| formula | space group | system | method | remark | result |
|---|---|---|---|---|---|
| Mn1 Rb2 Te2 | Ibam | (130) surface plane, terminated by Rb over half a layer of Te and RbTe, from the bulk band edges | HSE | - | electron affinity 0.64 eV |
| Al1 Cs2 Li1 P2 | Ibam | - | r2SCAN+rVV10 | The free layer's ionisation energy lies outside the usual range, so it may be wrong | exfoliation energy 19.5 meV/Å²; exfoliation energy 63 meV/atom; layer ionisation energy 1.22 eV; layer electron affinity 0.88 eV |
| Hg1 Pb1 Sr1 | P6_3mc | (0001) surface plane, terminated by half a layer of Sr over Hg and, on the other side, terminated by half a layer of Sr over Pb | r²SCAN | - | mean surface energy 0.70 J/m²; mean tensile surface stress averaged over directions 0.6 N/m |
| Ga1 In1 O4 Zn1 | P2/m | F in an interstitial position adjacent to substitutional Al on the Zn site, an ordered alloy | r²SCAN | the host may rearrange around Al_Zn–F_i(+1) | transition level above valence band (+1/0) -0.12 eV |
| Al4 Ni1 Ru3 | Pmmm | (010) surface plane, terminated by NiRuAl2 over Ru2Al2 and, on the other side, terminated by Ru2Al2 over NiRuAl2 | r²SCAN | - | mean surface energy 2.48 J/m²; mean tensile surface stress averaged over directions 3.1 N/m |
| CuAu-I ordered In0.5Ga0.5As | - | substitutional S on the As site adjacent to substitutional Be on the Ga site, an ordered alloy | HSE | shallow levels aren't counted | only stable charge 0 e |
| Cu2 Gd1 O4 | C2/c | - | r²SCAN | - | volume 11.1 Å³/atom |
| Pt2 Si1 | I4/mmm | dilute Nb impurity | r²SCAN | it replaces Si; with a chemical potential of -1.88 eV for the replaced atom | heat of solution from its element 0.07 eV |
| Al1 Sc2 Si2 | P4/mbm | (310) surface plane, terminated by Si over Sc | r²SCAN | - | work function 3.90 eV |
| Lu2 O7 Sn2 | Fd-3m | neutral Sn vacancy, Sn-rich | r²SCAN | - | formation energy 10.26 eV |
| NiVO3 | P-1 | (001) surface, ending in Ni over 3 O, from the bulk band edges | HSE | - | electron affinity 2.69 eV |
| C1 Mo2 | P-31m | dilute W impurity | r²SCAN | it replaces Mo; with a chemical potential of -0.02 eV for the replaced atom | heat of solution from its element 0.11 eV |
| K2NiF4-type Rb2CdCl4 | - | substitutional Tm on the Cd site, in the growth that favours it most | r2SCAN+rVV10 with HSE06 band edges | further charges may be stable | formation energy with Fermi level at valence band top (charge +1) -2.73 eV |
| BeCdGe2P4 | I-4 | (001) surface, ending in half a plane of P over BeGe, from the bulk band edges | HSE | - | electron affinity 4.22 eV |
| PuPt | Cmcm | (110) surface, ending in Pu over Pt | r²SCAN | - | tensile surface stress averaged over directions 1.5 N/m |
| P2 Sr2 Zn1 | Ibam | Zn vacancy, in the growth that favours it most | r2SCAN+rVV10 with HSE06 band edges | - | formation energy with Fermi level at valence band top (charge +2) 1.91 eV; formation energy with Fermi level at valence band top (charge 0) 1.71 eV; formation energy with Fermi level at valence band top (charge -1) 1.74 eV; formation energy with Fermi level at valence band top (charge -2) 1.83 eV |
| In1 N1 Zr2 | P6_3/mmc | - | r²SCAN | - | calculated band gap 0.00 eV |
| CuGa0.25B0.75S2 | I-42d | substitutionally disordered alloy | r²SCAN | - | mean nearest neighbour distances (Ga–S) 2.25 Å; mean nearest neighbour distances (B–S) 1.96 Å |
| F2 O3 W1 Zn1 | Cmcm | H in an interstitial position | r2SCAN with HSE06 band edges | - | transition level above valence band (+1/0) 4.08 eV; transition level below conduction band (+1/0) 0.96 eV; transition level above valence band (0/-1) 4.97 eV; transition level below conduction band (0/-1) 0.06 eV |
| fluoborite (Mg3(BO3)F3) | - | F vacancy | DD-RSH-CAM | - | transition level above valence band (+1/0) 7.29 eV; transition level below conduction band (+1/0) 3.43 eV; transition level above valence band (0/-1) 8.62 eV; transition level below conduction band (0/-1) 2.11 eV |
| CuCr2O4 | I41/amd | (101) surface, ending in Cu over 2 O | r²SCAN | - | work function 5.92 eV |
| ordered CdTe0.2S0.8 | I-4m2 | substitutional N on the Te site | HSE | further charges may be stable | transition level above valence band (0/-1) 0.16 eV; transition level below conduction band (0/-1) 1.22 eV |
| ordered TiCoIrGa0.5Al0.5 | P-4m2 | - | r²SCAN | - | nearest neighbours (Ir–Al) 2.59 Å; nearest neighbours (Ti–Ir) 2.59 Å; nearest neighbours (Co–Ga) 2.60 Å; nearest neighbours (Ti–Co) 2.60 Å |
| Al1 Ce1 Rh1 | Pnma | dilute Mn impurity | r²SCAN | it replaces Al; with a chemical potential of -1.05 eV for the replaced atom | heat of solution from its element 0.02 eV |
| B2 Mg1 O5 Sr1 | P2_1/c | Sr vacancy | r2SCAN with HSE06 band edges | further charges may be stable | emission width at 300 K (electron capture at charge -1) 0.85 eV |
| B1 Rb1 Se3 | P2_1/c | substitutional I on the Se site, site 4e at 0.04 0.69 0.86, in the growth that favours it most | r2SCAN+rVV10 with HSE06 band edges | - | formation energy with Fermi level in mid gap 1.78 eV |
| ordered In0.5Al0.5Sb | I-42d | (110) surface plane, terminated by Sb over InAl, from the bulk band edges | HSE | - | ionization energy 5.03 eV |
| Al1 F5 Sr1 | P2_1/c | substitutional O on the F site, site 4e at 0.37 0.01 0.78 | r2SCAN with HSE06 band edges | - | transition level above valence band (+1/0) 1.76 eV; transition level below conduction band (+1/0) 8.06 eV; transition level above valence band (0/-1) 4.24 eV; transition level below conduction band (0/-1) 5.58 eV |
| Pd5SbAs | P4/mmm | (100) surface, ending in half a plane of Pd2Sb over Pd3As | r²SCAN | - | surface energy 1.04 J/m2 |
| Bi2 O6 Te1 | P2_1/c | substitutional Sn on the Bi site | r2SCAN with HSE06 band edges | - | transition level above valence band (+1/-1) 2.51 eV; transition level below conduction band (+1/-1) 2.40 eV |
| Ag2SiO3 | P212121 | Cl on O's site, site 4a at 0.1 0.94 0.96 | HSE | - | transition level above valence band (+1/0) 1.93 eV; transition level below conduction band (+1/0) 0.09 eV |
| S3 Sb2 | C2/m | Sb-on-S antisite defect, site 4i at 0.13 0 1.07 | r2SCAN+rVV10 with HSE06 band edges | further charges may be stable | emission width at 300 K (electron capture at charge 0) 0.36 eV |